Simulation summary

Q: What does r2SCAN+U give for ZnNi3O7 (R-3)?
A: The m_e* in the ab plane is 1.9 m0 and the electron m* (∥ c) is 2.1 m0.

Q: What does r2SCAN+U give for zinc ferrite (ZnFe2O4) (R3m)?
A: The m_e* in the ab plane is 2.1 m0 and the electron m* (∥ c) is 5.9 m0.

Q: What does r2SCAN+rVV10 give for K8Bi2Te (Immm)?
A: The electron effective mass along a is 0.16 m0, the electron effective mass along [010] is 0.16 m0 and the electron m* (∥ c) is 0.18 m0.

Task: estimate the DFT-r2SCAN result for Pb2(PO4)I (P21/c).
Answer: electron effective mass along [010] 0.37 m0, effective mass of conduction electrons along a direction inclined 4° to the reciprocal lattice vector a* 0.52 m0 and electron m* at 4° relative to the c axis 1.3 m0

Task: estimate the DFT-r2SCAN result for yttrium pentaborate (YB5O9) (P21/c).
Answer: electron m* at 8° relative to the c axis 2.4 m0, electron effective mass along [010] 4.5 m0 and effective mass of conduction electrons along a direction inclined 8° to the reciprocal lattice vector a* 12 m0

Task: estimate the r2SCAN+rVV10 result for technetium tetrabromide (TcBr4) (Pbca).
Answer: electron effective mass along a 6.0 m0, electron m* (∥ c) 16 m0 and electron effective mass along [010] 33 m0

Task: estimate the r2SCAN+rVV10 result for C32H16I2N8Sn (P-1).
Answer: effective electron mass along a direction 5° from [010] 1.2 m0, effective mass of conduction electrons along a direction inclined 17° to the reciprocal lattice vector a* 6.5 m0 and m_e* (18° from [1−11]) 16 m0

Q: What does DFT-r2SCAN give for lanthanum tantalum oxynitride (LaTaON2) (P21/c)?
A: The electron effective mass along a direction 5° from the reciprocal axis c* is 0.48 m0, the conduction-band effective mass at 5° from the a axis is 0.88 m0 and the electron effective mass along [010] is 1.4 m0.

Q: What does r2SCAN+rVV10 give for GdInPo2 (R-3m)?
A: The m_e* in the ab plane is 0.44 m0 and the electron m* (∥ c) is 3.6 m0.

Task: estimate the r2SCAN+rVV10 result for C8H12ClN3O3S (P21).
Answer: electron effective mass along a 1.6 m0 and electron effective mass perpendicular to the ab plane 49 m0

Task: estimate the r2SCAN+rVV10 result for LaPuCl6 (P-6).
Answer: electron m* (∥ c) 5.5 m0

Q: What does r2SCAN+rVV10 give for CaBi2Se4 (Cmcm)?
A: The electron effective mass along a is 0.13 m0, the electron effective mass along [010] is 0.23 m0 and the electron m* (∥ c) is 0.83 m0.

Task: estimate the r2SCAN+rVV10 result for Cs3NbOS3 (R3m).
Answer: m_e* in the ab plane 1.4 m0 and electron m* (∥ c) 4.4 m0

Q: What does r2SCAN+rVV10 give for BaSrAg2P2 (P-3m1)?
A: The m_e* in the ab plane is 0.57 m0 and the electron m* (∥ c) is 9.3 m0.

Q: What does r2SCAN+rVV10 give for Fr3H2I (P-3m1)?
A: The m_e* in the ab plane is 0.48 m0 and the electron m* (∥ c) is 0.40 m0.

Q: What does DFT-r2SCAN give for K3La3PtO8 (R-3m)?
A: The m_e* in the ab plane is 1.0 m0 and the electron m* (∥ c) is 1.3 m0.